crystal; symmetry; theory; cell parameter a [angstrom]; c-axis length [angstrom]; density [g/cc]; average nearest-neighbor distance [angstrom]
SnMoS3Se; P3m1; rev-vdW-DF2; 3.502; 11.91; 5.119; 2.523